[DFT-HSE06] TiSi2 (titanium disilicide) [No. 153], cadmium substitutional on titanium, 1 in 9: near-Fermi-level density of states (DOS, window half-width ≈ 0.4 eV) = 0.278 states/eV per atom
[DFT (LDA)] Ni2SnSb [No. 187], (11-20) surface plane, 9.8 Å film: near-Fermi-level density of states (DOS, window half-width ≈ 0.2 eV) = 0.633 states/eV per atom
[SCAN+rVV10] Ta3Se4 [No. 176] (remark: doubtful: it includes the strain energy of another functional's geometry): enthalpy of formation = -0.7 eV/atom
[DFT-PBEsol] FrZnAs [No. 187], (11-20) surface plane, 8.5 Å film: E_vac − E_VBM = 3.3 eV